DFT results

alpha-alumina [#167], Pb_Al defect, M_tot = 1 μ_B at q = 0, M_tot = 0 μ_B at q = -1 by HISS (remark: such values missed their lab check) => Franck–Condon shift dFC in charge state 0, from the geometry of charge state -1 1.37 eV, Huang–Rhys factor in charge state 0, starting from the geometry of charge state -1 29, effective mode energy in charge state 0, one-dimensional 0/-1 configuration coordinate 39 meV, Franck–Condon shift dFC in charge state -1, from the geometry of charge state 0 1.48 eV, Huang–Rhys factor in charge state -1, starting from the geometry of charge state 0 32, effective mode energy in charge state -1, one-dimensional 0/-1 configuration coordinate 38 meV
4H-silicon carbide, Sc_Si-V_Si associate, hk configuration on Si sites, total magnetic moment 3 μ_B for q = -2 and 2 μ_B for q = -3 by r²SCAN (remark: the same atoms are lower as another defect; the spin is unsure; the pair isn't bound at some charges; such values missed their lab check) => Franck–Condon shift dFC in charge state -2, from the geometry of charge state -3 0.34 eV, Huang–Rhys factor in charge state -2, starting from the geometry of charge state -3 8.4, effective mode energy in charge state -2, one-dimensional -2/-3 configuration coordinate 32 meV, Franck–Condon shift dFC in charge state -3, from the geometry of charge state -2 0.38 eV, Huang–Rhys factor in charge state -3, starting from the geometry of charge state -2 9.4, effective mode energy in charge state -3, one-dimensional -2/-3 configuration coordinate 34 meV